{"formula": "zinc-blende GaP", "sg": "F-43m", "case": "germanium incorporated on the phosphorus sublattice (Ge_P), q = -1, no scattering by free electrons or holes", "xc": "PBEsol (partly with r²SCAN force constants) + T-matrix and Boltzmann transport", "remark": "the same calculation in r2SCAN missed its lab check on dopants that give free carriers; the defect's scattering is probably a little low", "phonon thermal conductivity at 300 K and a defect density of 1 × 10¹⁷ cm⁻³ [W/m·K]": 96.8, "lattice thermal conductivity at 300 K for a defect concentration of 1 × 10¹⁸ cm⁻³ [W/m·K]": 95.2, "κ_lat(300 K) at a defect concentration of 1×10¹⁹ cm⁻³ [W/m·K]": 84.1, "κL at 300 K with 1 × 10²⁰ defects/cm³ [W/m·K]": 53.4, "300 K lattice thermal conductivity at a defect density of 1E21 cm-3 [W/m·K]": 25.8}
{"formula": "amorphous 4:2:3 indium-gallium-zinc oxide", "case": "In atom (bonded to 5 O; 2.68 Å from the defect) at an O vacancy (charge +2; the missing O was bonded to 3 In; nearest metals In at 2.3 Å, In at 2.4 Å, In at 2.7 Å, Ga at 3.0 Å and Zn at 3.1 Å)", "xc": "LAK on r²SCAN geometries", "remark": "such values missed their lab check, which had only other elements; a learned potential made the glass; includes a lasting rearrangement of the glass", "C_Q (e²qQ/h) of ¹¹⁵In [MHz]": 376}